{"compound": "amorphous InGaO_x (In/Ga = 1/2)", "system": "O vacancy with one H 2.4 Å away (charge 0; as H on metal; the missing O was bonded to 2 In and 1 Ga; the metals nearest to the vacant site are Ga at 1.7 Å, In at 2.0 Å, In at 2.6 Å, In at 3.1 Å and Ga at 3.5 Å)", "method": "HSE06 on r2SCAN geometries", "remark": "not checked against measurements; a learned potential made the glass; this form is never the stable one in HSE06", "standard deviation of the whole ESR pattern from In, Ga and H hyperfine splittings [mT]": 134.4, "standard deviation of the whole ESR pattern from In, Ga and H hyperfine splittings (without the nucleus that adds most) [mT]": 19.0, "participation ratio of the spin (as a share of a cell of about 180 atoms)": 0.024}
{"compound": "OH-terminated α-Al₂O₃(0001) (hydroxylated, 15.3 bridging groups per nm²)", "system": "etch step *Al + *OH + HF(g) + HF(g) → *Al-F + HF(g) + H2O(g) (HF turning OH into H2O, with a second HF as the proton's relay), cell area 1.37 nm²", "method": "HSE06-D3(BJ)//r2SCAN+rVV10", "remark": "not checked against measurements; a barrierless path may exist; a better way to the gas may need less; a higher saddle may lie on the way; a lower path may exist; a surface atom is also pulled from its site; the saddle covers only a later part of the step", "overall barrier (largest rise from any state to a later one, desorption included) [eV]": 3.31}
{"compound": "wurtzite ZnO", "space_group": "P63mc", "system": "Cu on Zn's site next to Ga on Zn's site, charge +1, spin 1/2, about C1 symmetry, nucleus: Cu with 4 O at 1.91 to 2.20 Å, part of the defect and with the most spin", "method": "HSE06", "remark": "transition-metal guests' couplings missed their lab check; much of the isotropic part may be the PAW potential's error; the orbital term is left out, and may be large", "isotropic ⁶³Cu hyperfine coupling a [MHz]": -240}
{"compound": "bixbyite In₂O₃", "space_group": "Ia3̄", "system": "zirconium–zinc defect pair (Zr_In–Zn_In), charge +1, spin 1/2, on the In site with 6 O at a mean 2.19 Å and the In site with 6 O at a mean 2.19 Å, about C1 symmetry, nucleus: Zr with 6 O at 2.06 to 2.19 Å, part of the defect, 6.17 Å from the atom with the most spin", "method": "HSE06", "quadrupole coupling eQVzz/h of ⁹¹Zr [MHz]": 32.9, "field-gradient asymmetry η": 0.27, "net spin on the atom (in its Voronoi cell) [electrons]": 0.000}
{"compound": "fluorinated anatase TiO2(001), with 4.7 terminal F per nm², after adsorbing 6.2 HF per nm²", "system": "removal of one surface atom as TiF4(g), 1.28 nm² cell", "method": "RPBE//r2SCAN+rVV10", "remark": "not checked against measurements; a rebuilt layer, which a real surface needn't reach; an upper bound", "removal energy (at the easiest site found, with any ligands taken from the surface) [eV]": 0.06}
{"compound": "Ru-for-Al substitution at the Σ3 (112)[11̄0] STGB of L1_2 Al₃Sc", "system": "1 solute atom per 1.64 nm²", "method": "RPBE", "remark": "not checked against measurements; the cut leaves faces that lie above the crystal's plain ones", "Rice-Wang change in the work of separation per solute atom (negative if embrittling) (solute at its most stable site on either fracture surface) [eV]": -0.20}
{"compound": "the second transition state in the aqueous cleavage of the Si-N bond of Si(NHSiH3)F2-NHSiH3 (a cluster model of silicon nitride) by HF with HCl", "system": "3 further explicit waters, etchant at 1 mol/L, its parts already together, associative path; at this point: 2 H transfers", "method": "ωB97M-V/SMD//B3LYP-D4", "Si-N Wiberg bond order (bond to the leaving group)": 0.66, "intrinsic atomic orbital charge on the central Si [e]": 1.97, "intrinsic atomic orbital charge on the leaving N [e]": -1.06}
{"compound": "manganese cluster containing 5 atoms, supported on tantalum(110)", "system": "unreacted adsorbed state", "method": "r2SCAN+rVV10", "remark": "this method missed its lab check; its magnetic state differs between methods", "energy of the heaped or upright form less the flat-lying form [eV]": 1.31}
{"compound": "C₂H₅ adsorbed on a (0001) ruthenium surface already carrying 4.9 C₂H₅ per square nanometer", "system": "A = 1.02 nm²", "method": "r2SCAN+rVV10//rev-vdW-DF2", "remark": "the same calculation in rev-vdW-DF2 missed its lab check on clean surfaces; the layer has a lower arrangement that the search missed", "formation energy (against CH4(g) and H2(g)) [eV]": 1.13, "change in adsorption energy from the clean surface (positive if weaker) [eV]": 0.41}
{"compound": "adsorbed O₃ on Me-amd-precovered (2.5 nm⁻²) Ir(111)", "system": "1.61 nm² cell, Me-amd: N,N'-dimethylacetamidinate", "method": "rev-vdW-DF2", "remark": "includes a transfer of charge that depends on the cell, and is probably overstated; an adsorbed state may be short-lived; only a state on top of the layer, and a chemisorbed one may have been missed; it may split as it lands", "longest O-O bond length within the adsorbate [Å]": 1.34}
{"compound": "dissociation of Ni(cyclo[CCHCHCHCH])(CH₂CHCH₂)* into Ni(CH₂CHCH₂)* and cyclo[CCHCHCHCH]* on the Al-terminated NiAl(100) surface", "method": "r2SCAN+rVV10//rev-vdW-DF2", "remark": "the same calculation in rev-vdW-DF2 missed its lab check; an adsorbate's ring lies on the surface, and has nearly left its metal; the saddle has no imaginary mode on a rigid slab; close to its periodic image, so may depend on the cell's size", "activation barrier from the adsorbed reactant [eV]": 0.77}
{"compound": "amorphous InZnO_x (In/Zn = 2/1)", "system": "O atom (bonded to 2 In and 1 Zn at 1.92 to 2.09 Å), defect-free, melt-quenched sample 4", "method": "LAK on r2SCAN geometries", "remark": "such values missed their lab check; a learned potential made the glass", "quadrupole coupling C_Q of ¹⁷O [MHz]": 4.95}